Simulation summary

When GaGeP in P3m1 is calculated with HSE06, the second-order elastic constant C13 is 34.12 GPa, the second-order elastic constant C33 is 178.0 GPa, the second-order elastic constant C44 is 50.30 GPa, the Poisson's ratio ν_H in the Hill approximation is 0.218, the Vickers hardness (empirical model) is 8.492 GPa and the longitudinal sound speed in the polycrystalline material is 5.882 km s⁻¹. We ran HSE06 on HfZrGa in No. 194 and found that its average DOS within approximately ±0.2 eV of the Fermi level is 0.741 states/eV per atom, its VRH shear modulus G is 58.96 GPa, its Hill Young's modulus E_H is 151.4 GPa, its second-order elastic constant C11 is 195.2 GPa, its second-order elastic constant C12 is 108.7 GPa and its second-order elastic constant C13 is 61.67 GPa. We ran mBEEF on NaVCl₃ in No. 194 (remark: not the ground state) and found that its maximum local spin moment is 2.685 μB. We ran DD-PBE0 on Mg₄SSe₃ in No. 221 (at p = 3 GPa) and found that its theoretical band gap is 2.97 eV. When Ta₃W₂Nb in No. 123 is calculated with PBEsol, the softest optical mode frequency at q = 0 (negative if unstable) is 66.64 cm⁻¹. When InZnAs₂ in No. 10 is calculated with optB88-vdW, the theoretical band gap is 0.00 eV. We ran PBEsol on Mg₃CdSe₄ in No. 215 and found that its cell volume per atom is 26.6 Å^3/atom. We ran HSE06 on VMoIrRh in No. 47 and found that its softest optical mode frequency at q = 0 (negative if unstable) is 113.7 cm⁻¹.